DFT results

RPBE predicts that an isolated Cu adatom on Cu(100) with 0.25 ML of Co substituted into the surface layer (remark: not checked against measurements; the added element's arrangement is assumed) has a ΔE_hop, easy direction of 0.578 eV and an exchange-mechanism migration barrier of the adatom at the surface of 0.711 eV.
r2SCAN+rVV10 predicts that a single Ir adatom on W(110) under 1.5% of biaxial compression (remark: not checked against measurements) has a ΔE_hop, easy direction of 0.960 eV.
RPBE gives a single Ru adatom on Ta(100) (remark: the same calculation in r2SCAN+rVV10 missed its lab check on barriers) a ΔE_hop, easy direction of 1.869 eV and an exchange-mechanism migration barrier of the adatom at the surface of 2.223 eV.
RPBE predicts that one Au adatom on H-terminated Ru(0001) with H in every fcc hollow (remark: the same calculation in r2SCAN+rVV10 missed its lab check on barriers) has a ΔE_hop, easy direction of 0.234 eV.
r2SCAN+rVV10 predicts that a single Cu atom adsorbed on a two-monolayer pseudomorphic Cu film on Co(0001) (remark: not checked against measurements; the added element's arrangement is assumed) has a ΔE_hop, easy direction of 0.041 eV.
rev-vdW-DF2 predicts that a single nickel adatom on the clean (001) face of tetragonal W2N isostructural with β-Mo2N (remark: the same calculation in r2SCAN+rVV10 missed its lab check on barriers; the adatom is metastable, as it's lower once it enters or rearranges the surface; the surface is metastable, as it has a lower form) has a ΔE_hop, easy direction of 1.063 eV and a hopping diffusion barrier along the second easiest direction of 1.108 eV.
DFT (PBEsol) predicts that a lone Mo adatom on Mo(110) strained biaxially by −1.5% (remark: not checked against measurements) has a ΔE_hop, easy direction of 0.592 eV.
rev-vdW-DF2 predicts that a single Ru adatom on graphene under 3% of biaxial tension (remark: the same calculation in r2SCAN+rVV10 missed its lab check on barriers) has a ΔE_hop, easy direction of 0.722 eV.
HSE06//r2SCAN+rVV10 predicts that a single W adatom on monolayer MoSe2 (remark: the same calculation in r2SCAN+rVV10 missed its lab check on barriers; the adatom is metastable, as it's lower once it enters or rearranges the surface; it may sink or react before it hops) has a ΔE_hop, easy direction of 0.306 eV.
r2SCAN+rVV10 gives an individual Bi atom on the (111) surface of Ni (remark: this method missed its lab check on barriers) a ΔE_hop, easy direction of 0.076 eV.
DFT (PBEsol) predicts that an individual tungsten adatom on the surface of monolayer 1T-HfS2 (remark: the same calculation in r2SCAN+rVV10 missed its lab check on barriers) has a ΔE_hop, easy direction of 1.012 eV.
r2SCAN+rVV10 predicts that a single Ir adatom on Ir(111) with Zn in a quarter of its top layer (remark: not checked against measurements; the added element's arrangement is assumed) has a ΔE_hop, easy direction of 0.715 eV and an exchange-mechanism migration barrier of the adatom at the surface of 1.175 eV.
rev-vdW-DF2 gives a single P adatom on monolayer MoS2 (remark: the same calculation in r2SCAN+rVV10 missed its lab check on barriers) a ΔE_hop, easy direction of 0.480 eV.
r2SCAN+rVV10 predicts that a single Sb adatom on clean TiN(100) (remark: this method missed its lab check on barriers; the program warned about an electronic state) has a ΔE_hop, easy direction of 0.818 eV.
DFT (PBEsol) gives a single W adatom on Rh(100) (remark: the same calculation in r2SCAN+rVV10 missed its lab check on barriers; the adatom is metastable, as it's lower once it enters or rearranges the surface) a ΔE_hop, easy direction of 1.611 eV and an exchange-mechanism migration barrier of the adatom at the surface of 0.885 eV.